1. rhombohedral Rb3B6O10Br (#160): DFT-r2SCAN electron density of states mass 0.47 m_e, effective density of conduction states at 300 K 8.1e+18 per cm³, distance to the next conduction band 1.11 eV, hole mass 6.7 m_e, hole density of states mass 20 m_e, effective density of valence states at 300 K 2.2e+21 per cm³
2. Rb2BrClF8 (Immm): DFT-r2SCAN electron density of states mass 6.6 m_e, effective density of conduction states at 300 K 4.2e+20 per cm³, distance to the next conduction band 0.01 eV, hole mass 6.3 m_e, hole density of states mass 8.6 m_e, effective density of valence states at 300 K 6.3e+20 per cm³
3. triclinic NiCs3Cl5 (#2): r2SCAN+U+rVV10 electron density of states mass 31 m_e, effective density of conduction states at 300 K 4.4e+21 per cm³, distance to the next conduction band of its spin 0.02 eV, hole mass 4.9 m_e, hole density of states mass 7.6 m_e, effective density of valence states at 300 K 5.3e+20 per cm³
4. triclinic C14H30N4O10 (#2): r2SCAN+rVV10 electron density of states mass 13 m_e, effective density of conduction states at 300 K 1.2e+21 per cm³, distance to the next conduction band 1.08 eV, hole density of states mass 18 m_e, effective density of valence states at 300 K 1.9e+21 per cm³, distance to the next valence band 0.24 eV
5. CsK2TiF6 (P21/c): r2SCAN+U electron density of states mass 13 m_e, effective density of conduction states at 300 K 1.2e+21 per cm³, distance to the next conduction band of its spin 0.00 eV, distance to the conduction bottom of the other spin 0.47 eV, hole density of states mass 24 m_e, effective density of valence states at 300 K 2.9e+21 per cm³
6. tetragonal B2SeS2 (#109): DFT-r2SCAN electron density of states mass 0.56 m_e, effective density of conduction states at 300 K 1.1e+19 per cm³, distance to the next conduction band 0.27 eV, hole mass 0.86 m_e, hole density of states mass 1.5 m_e, effective density of valence states at 300 K 4.7e+19 per cm³
7. monoclinic VTl2LiCl6 (#12): r2SCAN+U+rVV10 electron density of states mass 8.0 m_e, effective density of conduction states at 300 K 5.6e+20 per cm³, distance to the next conduction band of its spin 1.17 eV, hole mass 5.4 m_e, hole density of states mass 8.7 m_e, effective density of valence states at 300 K 6.4e+20 per cm³
8. trigonal NpSrKBr6 (#163): r2SCAN+rVV10 electron density of states mass 22 m_e, effective density of conduction states at 300 K 2.5e+21 per cm³, distance to the next conduction band of its spin 0.00 eV, hole density of states mass 16 m_e, effective density of valence states at 300 K 1.6e+21 per cm³, distance to the next valence band of its spin 0.00 eV
9. Cs2SeCl6 (Fm-3m): r2SCAN+rVV10 electron density of states mass 1.6 m_e, effective density of conduction states at 300 K 5e+19 per cm³, distance to the next conduction band 0.80 eV, hole mass 2.7 m_e, hole density of states mass 9.2 m_e, effective density of valence states at 300 K 7.1e+20 per cm³
10. rhombohedral W3HfTl2O12 (#166): DFT-r2SCAN electron density of states mass 5.9 m_e, effective density of conduction states at 300 K 3.6e+20 per cm³, distance to the next conduction band 0.00 eV, hole mass 2.5 m_e, hole density of states mass 8.7 m_e, effective density of valence states at 300 K 6.5e+20 per cm³
11. monoclinic U2AgCs2S6 (#12): r2SCAN+rVV10 electron density of states mass 5.5 m_e, effective density of conduction states at 300 K 3.2e+20 per cm³, distance to the next conduction band of its spin 0.00 eV, distance to the conduction bottom of the other spin 0.95 eV, hole mass 1.1 m_e, hole density of states mass 1.6 m_e
12. Hg3S2F2 (I213): DFT-r2SCAN electron density of states mass 0.34 m_e, effective density of conduction states at 300 K 5.1e+18 per cm³, distance to the next conduction band 1.24 eV, hole mass 3.5 m_e, hole density of states mass 12 m_e, effective density of valence states at 300 K 1e+21 per cm³